Computed values

With r²SCAN+rVV10, we obtain for gallium incorporated on the iron sublattice in Ni2Fe2Mn (R-3m) (1 out of 14) a density of electronic states g(E) within roughly 0.4 eV on either side of the Fermi level of 0.746 states/eV per atom, a spin polarization near the Fermi level of -56.84 %, a total spin magnetic moment of the cell of 73.44 μB and a highest spin moment of any atom of 3.675 μB.
Calculations on a neutral vacant hafnium site (7-fold site) in Hf2BN (Cmcm) (32-atom host supercell) with MVS yield a density of electronic states g(E) within roughly 0.4 eV on either side of the Fermi level of 0.265 states/eV per atom.
With DFT-HSE06, we obtain for a neutral vacant zirconium site (14-fold site) in Sn2CoZr6 (P-62m) (27-atom host supercell) a density of electronic states g(E) within roughly 0.4 eV on either side of the Fermi level of 0.736 states/eV per atom.
With r²SCAN+D3(BJ), we obtain for W3Ta2C5 (Amm2) a density of electronic states g(E) within roughly 0.4 eV on either side of the Fermi level of 0.482 states/eV per atom.
With DFT-PBEsol, we obtain for Cd substituting for Pd in ScZr2PdCu2Al3 (Amm2) (1 in 4) a density of electronic states g(E) within roughly 0.4 eV on either side of the Fermi level of 0.613 states/eV per atom.
Calculations on a neutral vacant selenium site in La3PSe2 (P-3m1) (24-atom host supercell) with DFT-r2SCAN yield a density of electronic states g(E) within roughly 0.4 eV on either side of the Fermi level of 0.546 states/eV per atom.
With DFT-r2SCAN, we obtain for palladium incorporated on the aluminum sublattice in CsCl-type AlRu (1 out of 16) a density of electronic states g(E) within roughly 0.4 eV on either side of the Fermi level of 0.763 states/eV per atom.
With DFT-HSE06, we obtain for iron incorporated on the molybdenum sublattice in Ni2MoSi3 (Pmc21) (1 out of 4) a density of electronic states g(E) within roughly 0.4 eV on either side of the Fermi level of 0.176 states/eV per atom, a spin polarization near the Fermi level of 9.93 %, a total spin magnetic moment of the cell of 2.466 μB and a highest spin moment of any atom of 2.573 μB.